Computed values

Task: estimate the r²SCAN result for F on O's site in amorphous InGaZnO4 (cooled at 270 K/ps) (at an O site originally bonded to Ga at 1.90 Å, Ga at 2.04 Å, In at 2.12 Å, In at 2.30 Å) (remark: a learned potential made the glass; not checked against measurements; one site in one model).
Answer: energy of reaction of ½F2 with the oxygen vacancy of charge 0 to give a filled site of charge +1 (Fermi level at the bottom of the conduction band, negative if energetically favourable) -5.02 eV and energy of reaction of ½F2 with the oxygen vacancy of charge +2 to give a filled site of charge +1 (Fermi level at the bottom of the conduction band, negative if energetically favourable) -3.62 eV